When the dilute limit of La doping in FeB-type SiTi is calculated with r²SCAN (remark: it replaces Ti; with a chemical potential of -1.54 eV for the replaced atom), the heat of solution from its element is 1.80 eV.
When the dilute limit of Al doping in Sr-Cu-Sn compound SrCu₄Sn₂ (I4/mcm, no. 140) is calculated with r²SCAN (remark: it replaces Sn; with a chemical potential of -0.28 eV for the replaced atom), the heat of solution from its element is -0.37 eV.
We ran r²SCAN on a dilute Se solute in WC-type NbN (P-6m2) (remark: it replaces N; with a chemical potential of -2.17 eV for the replaced atom) and found that its heat of solution from its element is 2.47 eV.
When the dilute limit of Cr doping in orthorhombic Cu₂GeSe₃ is calculated with r²SCAN (remark: it replaces Ge; with a chemical potential of 0.0 eV for the replaced atom), the heat of solution from its element is -0.64 eV.
When the dilute limit of Mn doping in Ca-Ag compound Ca₃Ag₈ (Im3̄m, no. 229) is calculated with r²SCAN (remark: it replaces Ag; with a chemical potential of -0.1 eV for the replaced atom), the heat of solution from its element is 0.37 eV.
When a dilute Mn solute in YMgAg (P-62m) is calculated with r²SCAN (remark: it replaces Ag; with a chemical potential of -0.63 eV for the replaced atom), the heat of solution from its element is 0.29 eV.
When the dilute limit of Sr doping in Mn (P4₁32, no. 213) is calculated with r²SCAN (remark: it replaces Mn), the heat of solution from its element is 2.93 eV and the change of volume is 25.2 Å³ per solute atom.
When the dilute limit of Ba doping in L10 CoPt is calculated with r²SCAN (remark: it replaces Co; with a chemical potential of -0.1 eV for the replaced atom), the heat of solution from its element is 2.98 eV.